Calculated properties

r²SCAN+rVV10 gives the band of the symmetric B-H stretch of BH2 bonded to two Ge (one mode per cell) at the reacting site after the step B2H6(g) → BH3* + BH3(g) (at the two atoms of one dimer (bare Ge and bare Ge)) on otherwise H-covered Si(001)-2×1, with its top layer of Ge (2.4 nm² cell) (remark: the product may have lower forms) a mean bond distance of the stretching bonds of 1.196 Å and a Cartesian interatomic force constant along the bond of 21.6 eV/Å². rev-vdW-DF2 gives N(CH3)3 adsorbed on Cu(111) a change in zero-point vibrational energy (ZPVE) upon adsorption of 0.05 eV, a net QTAIM charge on the adsorbate of 0.05 e, an adsorption-induced work function shift Δφ for a surface area of 0.9 nm² per adsorbate of -1.11 eV and a harmonic ν_max of the adsorbate of 3005 cm-1. B3LYP-D4/C-PCM with no outer waters predicts that [SnF₂(H₂O)₄]²⁺ in aqueous solution (octahedral, singlet) has a Sn–F bond length of 1.942 Å, a shortest tin–water bond length of 2.128 Å and a max. tin–water bond length r(Sn–Ow) of 2.133 Å. RPBE//r²SCAN+rVV10 predicts that the reaction BH3(g) → BH2* + H* (dissociative adsorption; BH2 goes to the As atom and H to the Si atom) at the two atoms of one dimer (bare Si and bare As) on clean Si(001)-2×1 (2.36 nm² cell) (remark: r2SCAN+rVV10 missed its lab check on barriers; a barrierless path may exist; a higher saddle may lie on the way; other bonds change too; the saddle may be that of another motion) has a backward reaction barrier of 0.66 eV. DFT-r2SCAN predicts that charge-compensated Al/Ga co-doped polar orthorhombic ZrO₂ (Pca2_1) with Al on 6.25% and Ga on 6.25% of cation sites and vacancies on 3.12% of O sites (stress-free, one quasi-random Zr28Al2Ga2O62 cell, uniform polarization reversal with oxygen crossing the cation planes, through Pbcm) (remark: the same calculation in r2SCAN+rVV10 missed its lab check; the polar phase is strongly distorted; includes an atom's hop to another site; real films switch at far lower fields) has an ideal coercive field from the steepest point of the switching energy profile, forward of 22.4 MV/cm and a backward-switching intrinsic Ec, from the steepest gradient of the energy–polarization path of 12.9 MV/cm. scalar-relativistic r²SCAN gives a two-atom system of uncharged Se and Sb in free space (lowest electronic state found, the interaction energy over the bare nuclei's repulsion) (remark: not checked against measurements) a φ(r = 0.3 Å) of 0.124, a φ(r = 0.35 Å) of 0.0981, a φ(r = 0.4 Å) of 0.0791, a φ(r = 0.45 Å) of 0.0626, a φ(r = 0.5 Å) of 0.0503 and a φ(r = 0.6 Å) of 0.0341. PBEsol on HSE06 geometries gives a La_Zr center in monoclinic ZrO₂ (space group P2₁/c) (charge +2, spin 3/2, about C1 symmetry, nucleus: O with 3 Zr at 2.14 to 2.20 Å, 1 La at 2.38 Å and 1 O at 2.39 Å, 2.39 Å from the atom with the most spin) (remark: a lower, rearranged state exists; the sign means little, as η is near 1) a quadrupolar coupling constant χ of oxygen-17 of -0.36 MHz. DFT-PBEsol gives the band of the symmetric N-H stretch of weakly hydrogen-bonded NH2 bonded to Si (3 modes per cell) at the reacting site before the step N-H* + Hf(OMe)4 → N-Hf(OMe)3* + MeOH on β-Si₃N₄(0001) (NH₂: 6.0 nm⁻², NH: 6.0 nm⁻²) (1.5 nm² cell) (remark: not checked against measurements; rough, from few k-points) an in-plane infrared intensity Ix + Iy per cell of 710 km/mol. r²SCAN+SOC + Boltzmann transport with a constant relaxation time predicts that Rh6Sn5B2 (space group P-62m) (r2SCAN structure) (remark: the same calculation in r2SCAN missed its lab check on Hall coefficients for a constant mean free path) has a weak-field ordinary Hall coefficient at 295 K with the magnetic field along the a axis of 3.47 ×10⁻¹⁰ m³/C, a low-field ordinary RH (295 K, H ∥ c) of -1.08 ×10⁻¹⁰ m³/C and a direction-averaged ordinary low-field Hall coefficient RH at 295 K (negative for electrons) of 1.95 ×10⁻¹⁰ m³/C. HSE06-D3//r²SCAN+rVV10 gives (di-sec-butylamino)silane adsorbed on hydroxylated α-Al2O3(0001), with 15.3 bridging OH per nm² (coverage 0.73 per nm², intact) (remark: not checked against measurements) an E_slab+ads − E_slab − E_ads,free of -0.90 eV. rev-vdW-DF2//r²SCAN+rVV10 predicts that Zr(NEtMe)4 adsorbed on bare α-quartz SiO2(0001), closed by siloxane bridges (coverage 0.70 per nm², intact) (remark: not checked against measurements) has an E_slab+ads − E_slab − E_ads,free of -0.70 eV. rev-vdW-DF2 with spin-orbit coupling predicts that the AbA BcB CbC BcB polytype of 4-layer MoSe₂ (sites lettered from the bottom, anions in capitals) (remark: not checked against measurements) has a computed Eg of 0.92 eV. a mean-field microkinetic model on r²SCAN+rVV10//rev-vdW-DF2 (worse than guessing on published processes) predicts that thermal ALD of CoAl on Al/Co-terminated CoAl(110) from Co(acac)3, then Al(N(CH3)2)3, then H2 (doses: 10 Pa for 2 s then 100 Pa for 10 s then 100 Pa for 10 s, with 5 s purges, acac: acetylacetonate) (remark: this model missed its lab check; the model has no sink for the precursor's carbon, so any that stays limits growth; the slab's lower magnetic state isn't used; no growth of CoAl, with solid Al2O3 favoured; that may be false, as this functional puts deposition too far uphill; not yet steady) has a net GPC (Al, 200 °C) of 0.00 atoms/nm² and a net GPC (Co, 200 °C) of 0.00 atoms/nm². optB88-vdW//r²SCAN+rVV10 predicts that an inhibitor layer of (dimethylamino)dimethyl(3,3,3-trifluoropropyl)silane (bound by SiMe2(C2H4CF3)(NMe2) → SiC7H15NF3* + ½ H2) on bare Ru(0001) (1.57 nm² cell) (remark: r2SCAN+rVV10 missed its lab check on layers' densities and losses) has a reaction energy per added molecule from 0 to 0.6 per nm² of -1.37 eV, a reaction energy per added molecule from 0.6 to 1.3 per nm² of -1.15 eV, a reaction energy per added molecule from 1.3 to 1.9 per nm² of -1.00 eV and a reaction energy per added molecule from 1.9 to 2.5 per nm² of -0.09 eV. transition-state theory on r²SCAN+rVV10 (no better than guessing on published processes) predicts that the initial uptake of tricarbonyl(trimethylenemethane)ruthenium after the inhibitor acetic acid (100 Pa; a layer with a one-molecule gap in each cell wherever it stays) on Ru(0001) (clean) vs. a-SiO₂ (4.1 OH nm⁻²) (precursor at 10 Pa) (remark: this method missed its lab check on sticking probabilities; first steps on ideal surfaces, not a film's selectivity; one patch of a glass that a learned potential made; the reference surface relaxed to a lower form; the slab has a lower form; this approach missed its lab check on selectivity; uptake on Ru(0001) is rough) has a lg of the substrate-to-substrate uptake rate ratio, Ru(0001) divided by SiO₂, T = 150 °C of -7.8. B2GP-PLYP-D3(BJ)//ωB97X-D3(BJ) gives the gas-phase dissociative electron attachment e⁻ + CH2BrI → CH2Br + I⁻ (remark: not checked against measurements) a 0 K thermochemical threshold energy of -0.81 eV. RPBE ΔSCF on r²SCAN+rVV10 geometries predicts that a surface Ti atom (bonded to 5 N, and to Cl of the adsorbate; 0.1 Å below the adsorbate-free surface's top heavy atom; one of 5 alike) beside intact adsorbed Si2Cl6 on bare TiN(100) (coverage 0.86 per nm²) (remark: its lab check passed, but had no case like this; partly dissociated, with a bond stretched by over 18%; its calibration, in a metal, may not carry over) has a Ti 2p3/2 core-electron binding energy (CEBE) from EF on a scale anchored to one measured line of 454.94 eV. r²SCAN+rVV10 gives ZrCl₄ on hydroxyl-covered β-Ga₂O₃(010), terminal OH density 5.8 nm⁻², bridging OH density 5.8 nm⁻² (coverage 0.73 per nm², intact) (remark: not checked against measurements; partly dissociated, with a bond stretched by over 18%; at best metastable, as a reacted form is lower in r2SCAN+rVV10) an E_slab+ads − E_slab − E_ads,free of -2.50 eV. rev-vdW-DF2 predicts that the splitting of surface-bound BH into boron and hydrogen adatoms on the (211) face of iridium precovered with 14.6 fluorine atoms per square nanometer (1.09 nm² cell) (remark: this method missed its lab check on clean surfaces' barriers; the layer has a lower arrangement that the search missed; the layer rearranges into a lower form than its reference; the clean surface's value is doubtful; the top lies below the separated reactants or products) has a coverage-induced shift of the transition-state energy from its clean-surface value, both relative to the gas phase of 1.52 eV. B2GP-PLYP-D3(BJ)//ωB97X-D3(BJ) gives the F-loss channel forming SiBr₃⁻ in DEA to gaseous SiFBr₃ (remark: not checked against measurements) a 0 K thermochemical threshold energy of 3.27 eV. ωB97M-V//ωB97X-D3(BJ) gives an intermediate in the gas-phase ligand metathesis MoO₂Br₂ + AlI₃ → MoO₂BrI + AlBrI₂ (singlet, with both the old and the new bonds) (remark: not checked against measurements) an enthalpy minus the summed enthalpies of the isolated reactants, all at 298 K of -42.7 kJ/mol. ωB97M-V/SMD//B3LYP-D4 with no outer waters predicts that the aqueous conversion of [MoO2(H2PO4)2(H2O)2] (distorted octahedral, singlet, ligand bound by 2 phosphoryl O, protonated at phosphoryl O ×4) to [MoO2(H2PO4)2(H2O)] (octahedral, singlet, ligand bound by 3 phosphoryl O, protonated at phosphoryl O ×4) (balanced by liquid water; ligand, in any protonation state: phosphate) (remark: not checked against measurements) has a change in standard Gibbs free energy at 25 °C of 5.7 kJ/mol. DFT-r2SCAN predicts that Ta substituting for Cu at the (101)[010] symmetric tilt grain boundary in θ-CuAl2 (one solute atom per 0.92 nm²) (remark: not checked against measurements; a lower structure of the clean boundary exists) has a change in ideal work of separation per segregant atom, Rice-Wang thermodynamic model, segregant at its most favourable site on either fracture surface (negative if embrittling) of -0.01 eV, a Δ(2γ_int), solute at its most stable site on either fracture surface of 0.00 J m⁻² and a surface segregation energy from a substitutional site in bulk CuAl₂, solute at its most stable site on either fracture surface (negative if bound) of -0.73 eV. r²SCAN+rVV10 gives the reaction MoOCl4 → MoOCl3* + Cl* at a full inhibitor layer of ethanol (bound by EtOH → C2H5O* + ½ H2; 5.9 per nm²), less one molecule per cell, on bare molybdenum(110) (1.54 nm² cell) (remark: not checked against measurements; other bonds change too; the inhibitors move aside, over an unknown barrier; the reference layer relaxed to a lower form) a ΔE_rxn (separated reactants → adsorbed products) of -4.96 eV. r²SCAN on r²SCAN+rVV10 geometries gives the reaction Si-O + NH3 → Si-NH2 + H-O of one molecule with one Si-O bond in amorphous SiOCN with 11 at.% H (Si₄₀O₄₀N₁₈C₁₀H₁₄ model) (at one 1.64 Å bond picked as typical, with the attacked Si bonded to 4 O, and the leaving O to 2 Si at an angle of 114° to the bond) (remark: not checked against measurements; the glass is a bond-switching model) an encounter complex energy relative to the infinitely separated molecule and glass of -0.11 eV. DFT-r2SCAN gives an O atom (bonded to 4 In; 2.27 Å from the defect) at an O vacancy holding one H (charge -1; as H on metal; the missing O was bonded to 4 In; nearest metals In at 1.7 Å, In at 2.2 Å, In at 2.3 Å, In at 2.6 Å and In at 3.7 Å) in amorphous mixed oxide of indium, gallium and zinc in the atomic proportions 5:1:6 (remark: such values missed their lab check; a learned potential made the glass; it may ionize in a larger cell; metals trap two of the electrons, and in HSE06 such forms are almost never as stable as charge +1) a ¹⁷O NMR quadrupolar coupling parameter C_Q of -2.00 MHz and an asymmetry parameter η of the electric field gradient tensor of 0.60. r²SCAN+SOC + Boltzmann transport predicts that Zr₂Al (space group I4/mcm) (remark: the same calculation in r2SCAN missed its lab check; the mean free path is too short for Boltzmann transport to be reliable) has an a-axis phonon-limited resistivity at 673 K of 125 μΩ cm, a phonon-limited electrical resistivity along c at 673 K of 80.2 μΩ cm and a directionally averaged electron-phonon resistivity at 673 K of 105 μΩ cm. scalar-relativistic LDA gives a two-atom system of uncharged Ti and Rh in free space (lowest electronic state found, head-on collision, by centre-of-mass energy) (remark: not checked against measurements) a classical turning point at 1000 eV of 0.590 Å and a classical turning point at 3000 eV of 0.4063 Å. ωB97M-V//ωB97X-D3(BJ) gives the gas-phase dissociative ionization e⁻ + GaCl3(C2H4) → GaCl2(C2H4)⁺ + Cl + 2 e⁻ (remark: not checked against measurements) a 0 K thermochemical threshold energy of 11.23 eV. r²SCAN+rVV10 gives the reaction Zr* + 4 F* + 2 Hacac(g) → Zr vacancy + ZrF2(acac)2(g) + 2 HF(g) at a top Zr atom (originally bonded to 6 F) on (100)-oriented β-ZrF₄ surface (1.54 nm² cell) (remark: this method missed its lab check on which materials etch) a ΔE_overall per atom removed of 3.02 eV. DFT-HSE06 predicts that an As_Ga center in GaAs (charge +1, spin 1/2, about Td symmetry, nucleus: As with 4 As at 2.53 to 2.54 Å, part of the defect, 2.53 Å from the atom with the most spin) (remark: the isotropic part lacks core polarization; in a test radical the isotropic part was over 25% off the all-electron value) has an isotropic part of the ⁷⁵As hyperfine interaction of 2904 MHz and a b(⁷⁵As) (anisotropic hf term, A∥ = a + 2b) of 0.00 MHz. r²SCAN molecular dynamics predicts that the recoil ejection of F from the surface of initially bare W(110), then modified (added F: 1.2 per nm²) (kick along the outward normal to the F atom, which has 2 F-W bonds to the surface and is outermost, 0.85 nm² cell at 0 K) (remark: this method missed its lab check on differences between elements' cohesive energies; the fragment may still share charge with the slab where its flight was stopped) has a minimum recoil energy for ejection of 5.16 eV and a threshold recoil energy as a multiple of the removal energy without relaxation of 1.01.